Calculated properties

tetragonal Rb2AgZrOF5 (I4mm) by HSE06 -> V/N 19 Å³ per atom
cubic HfPdCuIn (F-43m), +1.5% biaxial strain in the (110) plane by r2SCAN -> mean density of states in a window of roughly ±0.2 eV centred on E_F 0.374 states/eV per atom, average Fermi velocity 5.386 10⁵ m/s, energy relative to the unstrained structure 5.043 meV/atom, average in-plane stress (tensile positive) 3.203 GPa
hexagonal ScHf2B6 (P6/mmm) by r2SCAN -> E_form -1.0 eV/atom
tetragonal Mg4LaZn3 (P4/mmm) by r²SCAN+SOC -> E_form -0.2 eV/atom
gamma-C2S (Pnma) by r²SCAN+D3(BJ) -> computed bandgap 4.9 eV
orthorhombic Zr3PbO8 (C222) by r2SCAN (remark: doubtful) -> harmonic mean of the directional hole effective masses 3.046 mₑ
γ''-NbNi3 (I4/mmm) by r²SCAN+rVV10 -> mean density of states in a window of roughly ±0.2 eV centred on E_F 0.393 states/eV per atom, average Fermi velocity 4.241 10⁵ m/s
YAgAs (P-6m2), on the lattice of YPdAs by SCAN -> mean density of states in a window of roughly ±0.2 eV centred on E_F 0.487 states/eV per atom, average Fermi velocity 4.933 10⁵ m/s
Ag2MgGeSe2Te2 (C2) by GW (G0W0 from r²SCAN) -> computed lowest direct bandgap 1.047 eV
trigonal Ba2CaTe3 (P-3m1) by r2SCAN -> V/N 40 Å³ per atom
CsKSe6At2 (R3) by PBE0 -> computed lowest direct bandgap 2.886 eV
monoclinic C2H3AgClN (P21/m), at 1.5 GPa by rVV10 -> V/N 12 Å³ per atom
tetragonal AgAl4 (I4/mmm) by HISS (remark: doubtful: the k-mesh, or the interpolation on it, may be too coarse; without LO-TO splitting) -> highest-frequency Γ mode without LO–TO splitting 295 1/cm
tetragonal Si2C3 (I-4m2), at 2.5 GPa by r2SCAN -> (V − V_0)/V_0 -1.001 %
CaB2SiO6 (R-3) by PBEsol -> computed bandgap 5.9 eV
hexagonal MgCuP (P63mc) by PBEsol -> V/N 15 Å³ per atom